Simulation summary

r²SCAN+rVV10//rev-vdW-DF2 predicts that the reaction C2H5* → C2H4* + H* on Hf/N-terminated HfN(100) (remark: not checked against measurements) has a reaction energy for separately adsorbed reactants and products of 0.09 eV.